Calculated properties

BiWO2 in R-3m
functional: r2SCAN+U
mean Bader effective charge QB of Bi: 0.64 e
mean Bader effective charge QB of W: 1.99 e
mean Bader effective charge QB of O: -1.32 e